We ran HSE06@PBE on a sheet of Ga2SeS [P-3m1] (1 layer) (remark: doubtful) and found that its electron affinity is 3.25 eV.
We ran GAM on the (010) facet of monoclinic Cs2 Pb2 S1 Te2 [C2/m, no. 12] (10.5 Å thick) and found that its electron affinity is 2.15 eV.
When the (100) facet of monoclinic F1 Se1 Tl3 [P2₁/m, no. 11] (15.2 Å thick) is calculated with DFT-r2SCAN, the electron affinity is 2.97 eV.
When the (110) surface of MgZn2Te3 [C2221] (11.8 Å film) is calculated with DFT-r2SCAN, the electron affinity is 3.41 eV.
We ran HISS on a sheet of HfTiSnS6 [Cm] (3 layers) (remark: doubtful) and found that its electron affinity is 5.63 eV.
When a slab model of the (11-20) surface of Al1 P1 S1 Zn1 (ca. 13 Å thick, in the ordered crystal's own setting, outermost P sites occupied by Sb) is calculated with TASK, the electron affinity is 3.45 eV.
We ran DFT-PBEsol on the (100) surface of PbO2 [Pnma] (8.1 Å film) and found that its electron affinity is 6.97 eV.
When the (110) facet of cubic As1 Fr1 K2 [Fm-3m, no. 225] (5.9 Å thick) is calculated with DFT-HSE06, the electron affinity is 1.70 eV.
When the (010) surface of Ag2SnSSe2 [Cmc21] (10.9 Å film) is calculated with rMS-RPBEl, the electron affinity is 4.54 eV.
We ran DFT-PBEsol on the (110) surface of ThRhSb [F-43m] (9.4 Å film) and found that its electron affinity is 3.31 eV.
We ran DFT-r2SCAN on the (010) surface of Ge5Si [P21/m] (8.0 Å film, hydrogen-capped) and found that its electron affinity is 3.13 eV.
When the (100) facet of TlSe-type InGaSe₂ (4.1 Å thick) is calculated with DFT-HSE06, the electron affinity is 5.35 eV.